Calculated properties

- elementary step Pt(cod)(ads) → Pt(cyclo[CH<sub>2</sub>CH<sub>2</sub>CHCHCH<sub>2</sub>CHCHCH])(ads) + H(ads) on Pt(111), cod: 1,5-cyclooctadiene: rev-vdW-DF2 d<sub>TS</sub>(C-H), breaking bond 1.60 Å, rigid-slab imaginary frequency at the first-order saddle point, given as a positive number 549 cm^-1, net atomic Bader charges summed over the adsorbate in the transition state 0.49 e, zero-point energy correction to the forward activation energy -0.22 eV
- reaction Mo(CH2CHCH2)Cp(CO)2* → Mo(CH2CHCH2)(CO)2* + (Cp)* on Mo(110) precovered with 4.6 O per nm², supercell area of 1.75 nm²: harmonic transition-state theory on RPBE//rev-vdW-DF2 (remark: the barrier may be too high, as the path starts above the reactants' lowest state; any barrier to entering the layer is left out; DFT didn't follow the whole path; may be too fast, as any rise to the separated fragments isn't counted) log10(s<sub>r</sub>) at 300 °C, with s<sub>r</sub> the reactive sticking coefficient without blocking by the layer -11.8
- the product complex of the gas-phase protolysis Zr(N(CH3)2)4 + HCl → Zr(N(CH3)2)3Cl + HN(CH3)2, singlet: ωB97X-D3(BJ) entropy minus the summed entropies of the isolated reactants, all at 1 bar and 298 K -155.7 J/(mol K), overall charge on the first reactant's atoms by Hirshfeld (stockholder) partitioning 0.17 e
- amorphous In-Ga-Zn-O (In:Ga:Zn = 3:1:1), O atom (bonded to 3 In; 3.20 Å from the defect) at interstitial H (charge +1; as a hydroxyl; nearest metals Ga at 2.4 Å, In at 2.6 Å, Ga at 2.6 Å, In at 2.9 Å and In at 2.9 Å): r²SCAN (remark: not checked against measurements; a learned potential made the glass; without the cell's charged background, about 0.2 eV higher per unit of positive charge; with the core hole its sign may differ) initial-state O 1s core-level shift (CLS) from the mean O binding energy in the defect-free film -0.16 eV, O 1s binding energy shift in the initial-state approximation, relative to the same atom without the defect 0.04 eV
- hydroxylated α-Al<sub>2</sub>O<sub>3</sub>(1-102) slab bearing 4.1 terminal and 4.1 bridged OH per square nanometer of surface, band of the Si-O stretch of O bonded to Al and Si (mixed with the Al-O stretch of O bonded to Al and Si; one mode per cell) at the reacting site after the step O-H* + SiMe3(NMe2) → O-SiMe3* + HNMe2, 1.2 nm² surface cell: r2SCAN+rVV10 (remark: the product may have lower forms) mean bond distance of the stretching bonds 1.636 Å, Cartesian force constant of the bonded pair projected onto the bond axis 25.5 eV/Å², fraction of the band's vibrational character from the assigned motion 67 %
- a-InZnO (In:Zn = 2:1), O atom (bonded to 4 In; 3.69 Å from the defect) at an O vacancy holding two H (charge 0; as two H on metals; the missing O was bonded to 1 In and 2 Zn; nearest metals Zn at 2.0 Å, In at 2.1 Å, Zn at 2.3 Å, In at 3.4 Å and In at 3.4 Å): r²SCAN (remark: such values missed their lab check; a learned potential made the glass) ¹⁷O NMR quadrupolar coupling parameter C_Q 2.68 MHz, electric field gradient asymmetry parameter 0.55
- a-GaZnO (Ga:Zn = 2:1), O atom (bonded to 2 Ga and 1 Zn at 1.81 to 2.01 Å), quenched structure 3, no defects: HSE06 on r2SCAN geometries (remark: such values missed their lab check; a learned potential made the glass) ¹⁷O NMR quadrupolar coupling parameter C_Q 5.73 MHz
- gaseous Ni(OH)(dmap), name: (1-dimethylamino-2-propoxo)(hydroxo)nickel: G0W0@ωB97X-D3(BJ)//ωB97X-D3(BJ) (remark: not checked against measurements) ionisation energy of occupied level 13, counted from the highest, degenerate levels grouped 11.5 eV, ionisation energy of occupied level 14, counted from the highest, degenerate levels grouped 11.9 eV, ionisation energy of occupied level 15, counted from the highest, degenerate levels grouped 12.4 eV, ionisation energy of occupied level 16, counted from the highest, degenerate levels grouped 12.4 eV, ionisation energy of occupied level 17, counted from the highest, degenerate levels grouped 12.4 eV, ionisation energy of occupied level 18, counted from the highest, degenerate levels grouped 12.7 eV
- ZrO<sub>2</sub>(-111) (monoclinic, clean surface), band of the antisymmetric Zr-O stretch of O bonded to Hf and three Zr (mixed with the Zr-O stretch of O bonded to Hf and two Zr; one mode per cell) at the reacting site after the step HfCl3* → HfCl2* + Cl* (earlier: HfCl4 dissociates at its bond to Cl), 1.3 nm² surface cell: PBEsol (remark: such values missed their lab check in r2SCAN+rVV10; the product may have lower forms; less sure, as it couples to atoms that were held) wave number (harmonic) 524 cm^-1
- gaseous Hf(OMe)4(SMe2), name: (dimethyl sulfide)tetramethoxohafnium: binary-encounter-Bethe (BEB) theory on G0W0 levels//ωB97X-D3(BJ) (remark: not checked against measurements) electron collisional ionisation rate coefficient in a Maxwellian plasma with kT_e = 2 eV 9.2e-16 m³/s, electron collisional ionisation rate coefficient in a Maxwellian plasma with kT_e = 3 eV 7.3e-15 m³/s, electron collisional ionisation rate coefficient in a Maxwellian plasma with kT_e = 5 eV 4.7e-14 m³/s, electron collisional ionisation rate coefficient in a Maxwellian plasma with kT_e = 10 eV 2.4e-13 m³/s
- Si(100) 2×1 with both atoms of every dimer bearing one Cl, etch step Cl(g) → Cl (on the site's own Si), with the surface's P-Si and Si-Cl parted, and Si-Cl formed (the first reaction of Cl• near the Si-Si dimer bond of (*Si)2(*SiCl)SiCl; doped with P; P in place of a subsurface Si, two bonds from the site), 1.18 nm² supercell: r2SCAN+rVV10 (remark: not checked against measurements; without the halogen atom's spin-orbit coupling) reaction energy from the separated reactants to the product -3.17 eV
- cubic GaSb, H<sub>i</sub>-V<sub>Ga</sub> pair, charge -2, atom: Ga with 4 Sb at 2.63 to 2.69 Å, 4.2 Å from the defect: r²SCAN net Bader charge on Ga in the ground state 0.28 e, shift in the QTAIM atomic charge of Ga from its value in the defect-free crystal -0.03 e
- (110) CuCl surface, reaction Cu* + Cl* + Hacac(g) → Cu(acac)* + HCl(g) at a top Cu atom (originally bonded to 3 Cl), 1.60 nm² supercell: RPBE//r2SCAN+rVV10 (remark: not checked against measurements; the whole slab distorted, so it may not be the real surface) energy of reaction for ligand uptake 1.52 eV
- amorphous-phase In<sub>2</sub>O<sub>3</sub>, In atom (bonded to 6 O; 3.41 Å from the defect) at an O vacancy holding one H (charge +1; as H on metal; the missing O was bonded to 4 In; nearest metals In at 2.0 Å, In at 2.4 Å, In at 2.5 Å, In at 2.6 Å and In at 3.4 Å): HSE06 on r2SCAN geometries (remark: such values missed their lab check, which had only other elements; a learned potential made the glass) C_Q(¹¹⁵In) 131 MHz
- a-InGaO (In:Ga = 3:1), O atom (bonded to 3 In and 1 Ga; 3.58 Å from the defect) at an O vacancy (charge +2; the missing O was bonded to 4 In; nearest metals In at 2.1 Å, In at 2.2 Å, In at 2.4 Å, In at 2.6 Å and In at 3.5 Å): r²SCAN (remark: such values missed their lab check; a learned potential made the glass; the structure isn't a minimum in HSE06) ¹⁷O NMR quadrupolar coupling parameter C_Q -2.24 MHz, electric field gradient asymmetry parameter 0.67
- alpha-quartz SiO2 in P3221, N on O's site next to Zr on Si's site, charge +2, spin 1/2, about C1 symmetry: r2SCAN on HSE06 geometries integrated spin density summed over all N sites 0.60 electrons, integrated spin density summed over all O sites 0.38 electrons, integrated spin density summed over all Si sites 0.01 electrons, integrated spin density summed over all Zr sites 0.00 electrons
- perovskite PbTiO3 with 4 Zr for Ti in 8 formula units, one quasi-random cell, stress-free, space group Cc, pseudocubic axes a ≤ b ≤ c, single domain at 0 K and fixed strain: PBEsol (remark: the same calculation in r2SCAN+rVV10 missed its lab check; the cell is polar, so this may be a frozen ferroelectric's response) Tr(ε<sub>static</sub>)/3 98.7, static dielectric constant ε<sub>0</sub> in the a direction 136, b-axis static dielectric constant 79.9, ε<sub>c</sub>(0) 79.9
- clean rutile TiO<sub>2</sub>(110) slab, ordered monolayer of the carboxylic acid C13H10O2 (R-COOH → RCOO* + H*, R = biphenyl-4-yl, H* on a surface anion), 1-molecule cell, 2.61 molecules/nm²: optB88-vdW on rev-vdW-DF2 geometries (remark: not checked against measurements; sensitive to the slab's thickness) monolayer formation energy per molecule from the uncoated substrate and the vapor (negative values favorable) -2.56 eV
- O solute at the fcc Ir Σ3 (112)[1-10] STGB, interstitial, 5.52 solute atoms/nm²: PBEsol with spin–orbit coupling + Landauer transport (remark: the same calculation in r2SCAN missed its lab check on pure metals' clean boundaries; may not be converged) solute contribution to the specific grain boundary resistance 0.079 fΩ m², area-specific resistance 0.681 fΩ m², electron reflection coefficient R (mean) 56.4 %, Landauer conductance per unit area 0.8286 ×10¹⁵ S/m²
- periclase (MgO), V<sub>Mg</sub>-Ti<sub>Mg</sub> pair, charge +1, spin 1/2, about Cs symmetry, nucleus: O with 5 Mg at 2.12 to 2.23 Å, with the most spin: HSE06 (remark: HSE06, which gave the structure, may spread the hole too far) net p-electron spin within the atom's projector augmented-wave sphere 0.619 electrons
- monoclinic Ga<sub>2</sub>O<sub>3</sub>, V<sub>O</sub>-N<sub>O</sub> pair, 3-fold Ga-coordinated O site (mean distance 1.91 Å) and 4-fold Ga-coordinated O site (mean distance 2.01 Å), total magnetic moment 0 μB for q = +1 and 1 μB for q = 0, metastable configuration for q = +1: HSE06 (remark: one charge is never the lowest (negative U); one vibration describes it poorly; the host also self-traps holes; from an extrapolated curve; such barriers missed their lab check, and real ones can be far lower) Marcus activation energy for hole capture by the defect in charge state 0 0.19 eV
- adsorbate-free β-Si<sub>3</sub>N<sub>4</sub>(10-10), Cl atom (bonded to H, and to Si of the surface) of intact adsorbed HCl, coverage = 0.76/nm2: HSE06 ΔSCF on r2SCAN+rVV10 geometries (remark: its lab check passed, but had no case like this; at best metastable, as a reacted form is lower; less sure, as electrons probably drifted into a level that the hole pulls down) E<sub>B</sub>(Cl 2p3/2) (adsorbate-free surface E<sub>vac</sub> = 0, calibrated to one experimental line) 208.25 eV
- gaseous MgH(NMe2), name: (dimethylamido)hydridomagnesium: G0W0@ωB97X-D3(BJ)//ωB97X-D3(BJ) (remark: not checked against measurements) ionisation energy of occupied level 2, counted from the highest, degenerate levels grouped 10.3 eV, ionisation energy of occupied level 3, counted from the highest, degenerate levels grouped 11.3 eV, ionisation energy of occupied level 4, counted from the highest, degenerate levels grouped 12.7 eV, ionisation energy of occupied level 5, counted from the highest, degenerate levels grouped 13.5 eV, ionisation energy of occupied level 6, counted from the highest, degenerate levels grouped 14.6 eV, ionisation energy of occupied level 7, counted from the highest, degenerate levels grouped 15.0 eV
- isolated neutral Lu–Ta diatomic system, different orbitals for different spins, lowest state found: scalar-relativistic r2SCAN expectation value of the total spin-squared operator S² at r = 0.9 Å 2.01, expectation value of the total spin-squared operator S² at r = 1 Å 2.01, expectation value of the total spin-squared operator S² at r = 1.1 Å 2.01, expectation value of the total spin-squared operator S² at r = 1.2 Å 2.01, expectation value of the total spin-squared operator S² at r = 1.3 Å 2.01, expectation value of the total spin-squared operator S² at r = 1.4 Å 1.01
- cation–anion codoped Pca2₁ ZrO<sub>2</sub> (Al on 6.25% of cation sites, H on 3.12% of anion sites), no applied stress, random alloy modelled by one Zr<sub>30</sub>Al<sub>2</sub>O<sub>62</sub>H<sub>2</sub> SQS, single-domain, axis convention: 1 the longest axis, 3 parallel to P on the fluorite-referenced branch: r2SCAN+rVV10 (remark: not checked against measurements) C<sub>11</sub> 347 GPa, C<sub>22</sub> 371 GPa, C<sub>33</sub> 355 GPa, C<sub>23</sub> 123 GPa, C<sub>13</sub> 105 GPa, C<sub>12</sub> 137 GPa
- C in Fd-3m, cubic, Mg<sub>C</sub>-Be<sub>C</sub> pair, charge 0, spin 1, about C3v symmetry, nucleus: C with 4 C at 1.51 to 1.55 Å, 1.51 Å from the atom with the most spin, mean of 6 alike: HSE06 isotropic ¹³C hyperfine coupling constant -5.13 MHz, dipolar ¹³C hyperfine coupling constant T (A∥ = a<sub>iso</sub> + 2T) 1.42 MHz, site spin magnetisation (Voronoi-cell integration) 0.010 electrons, s-orbital spin population in the atom's PAW sphere -0.001 electrons, net p-electron spin within the atom's projector augmented-wave sphere 0.001 electrons
- Cu(CF3C(O)CC(CF3)O)(cod) adsorbed on Al/Cu-terminated η2-CuAl(001) (axes b < c < a), cod: 1,5-cyclooctadiene: RPBE//rev-vdW-DF2 (remark: the same calculation in rev-vdW-DF2 missed its lab check; some starts fell apart, so it may be short-lived) formation energy E<sub>f</sub> with respect to solid copper and gaseous CH<sub>4</sub>, H<sub>2</sub>O, HF and H<sub>2</sub> 20.56 eV
- Si2N2O in Cmc21, Ge on Si's site, net spin 0 μB at charge 0 and 1 μB at charge -1: r²SCAN (remark: one charge is never the lowest (negative U); this method missed its lab check) (0/1−) level relative to the valence band maximum 5.21 eV, (0/1−) level's depth below the conduction band minimum 0.42 eV
- CH<sub>3</sub>CH(CH<sub>3</sub>)OH* → CH<sub>3</sub>C(CH<sub>3</sub>)OH* + H* on Rh(111) already carrying 3.0 × 10¹⁴ PF<sub>3</sub>/cm², supercell area of 1.01 nm²: rev-vdW-DF2 (remark: this method missed its lab check on clean surfaces' barriers; any barrier to entering the layer is left out) transition-state energy referenced to the vapour-phase reactant -0.19 eV
- one Ne atom on free-standing pristine monolayer InSe: transition-state theory on RPBE-D3(0) on r2SCAN+rVV10 geometries (remark: not checked against measurements; rough, by a factor of ten or more; no tunnelling) log₁₀ of the per-pore translocation rate in s⁻¹ from gas at 25 °C and 1 bar -38.4, log₁₀ of the per-pore translocation rate in s⁻¹ from gas at 400 °C and 1 bar -13.6
- amorphous In-Ga-Zn-O (In:Ga:Zn = 1:1:4), Zn atom (bonded to 4 O; 2.51 Å from the defect) at an O vacancy holding one H (charge -1; as H on metal; the missing O was bonded to 1 In and 2 Zn; nearest metals Zn at 1.6 Å, Zn at 1.8 Å, In at 1.8 Å, In at 2.8 Å and Zn at 2.8 Å): r²SCAN (remark: such values missed their lab check; a learned potential made the glass; metals trap two of the electrons, and in HSE06 such forms are almost never as stable as charge +1) electric quadrupole interaction constant C_Q(⁶⁷Zn) -18.4 MHz, electric field gradient asymmetry parameter 0.33
- RuAl(110) with 4.0 fluorine atoms per square nanometre on the terrace, etch step *RuF4 + *F → RuF5(g) (the Ru is an adatom, and takes F from the terrace), 1.00 nm² supercell: rev-vdW-DF2//r2SCAN+rVV10 (remark: not checked against measurements; its electronic state is in doubt; r2SCAN+rVV10's magnetism here may be an artefact; the open-shell product is less sure) reaction energy including product desorption 6.83 eV, desorption energy of the gaseous product from its lowest adsorbed form found 5.37 eV